Calculations on AlN(10-10), bare before modification, with each of 4.3 N per nm² replaced by 3 Cl (0.93 nm² cell) with RPBE//r2SCAN+rVV10 (remark: a rebuilt layer, which a real surface needn't reach) yield a vacuum-level shift ΔE_vac from the unmodified surface, with the slab-interior potential as reference of 1.96 eV.

Calculations on initially bare monoclinic ZrO2(-111), after replacing 6.8 O per nm² by 2 F each (1.33 nm² cell) with RPBE//r2SCAN+rVV10 yield a vacuum-level shift ΔE_vac from the unmodified surface, with the slab-interior potential as reference of 2.11 eV.

With HSE06//r2SCAN+rVV10, we obtain for the (-111) surface of monoclinic HfO2, bare at first, then loaded with 6.9 HBr per nm² (1.31 nm² cell) (remark: a rebuilt layer, which a real surface needn't reach) a vacuum-level shift ΔE_vac from the unmodified surface, with the slab-interior potential as reference of 1.26 eV.

With RPBE//r2SCAN+rVV10, we obtain for Si(111) terminated with 1 ML H (one per top Si atom) and loaded with 3.5 HF/nm² (1.15 nm² cell) (remark: a rebuilt layer, which a real surface needn't reach; r2SCAN+rVV10 missed its lab check on level shifts) a vacuum-level shift ΔE_vac from the unmodified surface, with the slab-interior potential as reference of 0.47 eV.

Calculations on NH2/NH-bearing a-Si3N4 + 1.7 HF(ads)/nm² in a rearranged geometry (1.16 nm² cell) with rev-vdW-DF2//r2SCAN+rVV10 (remark: a rebuilt layer, which a real surface needn't reach; one patch of a glass that a learned potential made) yield a vacuum-level shift ΔE_vac from the unmodified surface, with the slab-interior potential as reference of -0.08 eV.

With r2SCAN+rVV10, we obtain for a-SiO2 with free OH groups (restructured, HCl uptake of 0.7 molecules nm⁻²) (1.45 nm² cell) (remark: a rebuilt layer, which a real surface needn't reach; one patch of a glass that a learned potential made) a vacuum-level shift ΔE_vac from the unmodified surface, with the slab-interior potential as reference of 0.24 eV.

With HSE06//r2SCAN+rVV10, we obtain for α-Al2O3(0001) (initially bare) after replacement of 5.1 O/nm² with 2 F per O (1.37 nm² cell) a vacuum-level shift ΔE_vac from the unmodified surface, with the slab-interior potential as reference of 1.83 eV.

Calculations on initially bare (110)-oriented rutile TiO2 after a surface uptake of 2.6 × 10¹⁴ HCl/cm² (1.15 nm² cell) with HSE06//r2SCAN+rVV10 (remark: sensitive to the slab's thickness) yield a vacuum-level shift ΔE_vac from the unmodified surface, with the slab-interior potential as reference of 0.45 eV.

Calculations on initially bare wurtzite-structure ZnO(10-10) in which each of 4.5 O per nm² has been replaced by 2 Cl (1.34 nm² cell) with r2SCAN+rVV10 (remark: a rebuilt layer, which a real surface needn't reach) yield a vacuum-level shift ΔE_vac from the unmodified surface, with the slab-interior potential as reference of 0.69 eV.

With HSE06//r2SCAN+rVV10, we obtain for Si0.5Ge0.5(100)-(2×1), with one H on each dimer atom, after replacing 6.5 H per nm² by Cl (1.23 nm² cell) (remark: one random arrangement of the alloy; r2SCAN+rVV10 missed its lab check on level shifts) a vacuum-level shift ΔE_vac from the unmodified surface, with the slab-interior potential as reference of 1.44 eV.